Simulation summary

SnSi2O6 (C2), point defect Al_{Sn}, site fraction 1/4
functional: GGA-PBE
total magnetization of the cell: 1 μ_B
highest spin magnetic moment among all atomic sites: 0.133 μ_B

ordered KTa0.5Nb0.5O3 (Fm-3m), neutral point defect V_{K}, 40 atoms per supercell
functional: GGA-PBEsol
remark: doubtful
total magnetization of the cell: 0.155 μ_B
highest spin magnetic moment among all atomic sites: 0.007 μ_B